Simulation summary

Task: estimate the WC result for BaTlSb(10-10) surface (space group No. 186) (16.7 Å film).
Answer: ionization potential 2.89 eV

Task: estimate the DFT-r2SCAN result for Co3PdNi (space group No. 63).
Answer: magnetic moment 1.28 μB/atom

Q: What does TM give for neutral V_Bi in Zr2BiO2 (space group No. 139) (25-atom cell, from the pure elements) (remark: doubtful: it includes the strain energy of another functional's geometry)?
A: The formation energy is 2.72 eV.

Q: What does PBEsol+D3(BJ) give for wurtzite-derived Mg2SbN3(110) surface (5.1 Å film)?
A: The ionization potential is 5.02 eV.

Q: What does DFT-r2SCAN give for Ga_Si (site 1 of 2) in SiO2 (space group No. 72) (1 in 18)?
A: The net spin moment of the cell is 1 μB and the largest spin moment on one atom is 0.151 μB.

Task: estimate the DFT-r2SCAN result for Ni2H (space group P-3m1).
Answer: volume 7.7 Å³/atom

Q: What does r2SCAN+SOC give for the (101) surface of CaAu4Ag2 (space group I4/mmm) (4.3 Å film) (remark: doubtful: it includes the strain energy of another functional's geometry)?
A: The surface energy is 1.04 J/m2.

Task: estimate the DFT-HSE06 result for Bi3InTe6 (space group No. 36).
Answer: calculated widest gap near the Fermi level 0.835 eV and calculated gap between filled and empty levels 0.835 eV

Task: estimate the PET-OMat-S (machine-learned potential) result for ScAuZnIn (space group No. 216).
Answer: formation energy -0.46 eV/atom

Q: What does HISS give for In_Sn in Mg4HfSnO8 (space group No. 216) (1 in 4)?
A: The calculated widest gap near the Fermi level is 5.402 eV, the calculated gap between filled and empty levels is 0.000 eV, the net spin moment of the cell is 1 μB and the largest spin moment on one atom is 0.152 μB.

Task: estimate the vdW-DF3-opt2 result for Hf5Rh4Cu(110) surface (space group No. 123) (9.2 Å film).
Answer: work function 4.22 eV

Task: estimate the DFT-r2SCAN result for the (110) surface of TaAu2Cu (space group P4/mmm) (6.2 Å film).
Answer: work function 4.65 eV

Task: estimate the vdW-DF3-opt2 result for the (100) surface of BaAg2GaSn (space group P4/nmm) (9.5 Å film) (remark: doubtful: it includes the strain energy of another functional's geometry).
Answer: surface energy 0.77 J/m2

Task: estimate the DFT-HSE06 result for Ba2Sr2P2O(100) surface (space group No. 139) (9.6 Å film).
Answer: calculated smallest direct gap 1.111 eV

Q: What does SevenNet-0+D3(BJ) (machine-learned potential) give for MgAg2SiSSe3 (space group No. 8)?
A: The shear modulus (Hill average) is 5.14 GPa, the Young's modulus (Hill average) is 14.90 GPa, the Poisson's ratio (Hill average) is 0.449, the longitudinal speed of sound in a polycrystal is 3.456 km/s, the transverse speed of sound in a polycrystal is 1.049 km/s and the elastic Debye temperature is 123.6 K.

Task: estimate the DFT-r2SCAN result for rock-salt CdO(001) surface (11.8 Å film).
Answer: share of 589 nm light that the free film absorbs 2.787 % and share of 193 nm light that the free film absorbs 16.48 %